DFT results

1. Y4AsPS3 (P-6m2): hybrid DFT (HSE06) (remark: doubtful: it includes the strain energy of another functional's geometry) energy relative to the composition-weighted average of Y4P2S3 and Y4As2S3 in their P-6m2 forms 8.932 meV per atom